DFT results

According to r2SCAN+U, BaW4O12 (space group Im-3m, no. 229) has an ε1 at 633 nm of 0.05 and an imaginary dielectric function ε2(633 nm) of 0.28.
At the r2SCAN+rVV10 level, C12H12N2O5 (space group P-1) shows a splitting of the top two valence bands of 0.00 eV.
At the r2SCAN level, CoPd2Ag (space group R3m, no. 160) shows an on-site magnetic moment m_Co of 2.25 μ_B.
At the HSE06 level, BaSrH2Cl2 (space group P4mm) shows a theoretical minimum direct band gap of 4.89 eV and a theoretical band gap in the presence of spin-orbit coupling of 4.86 eV.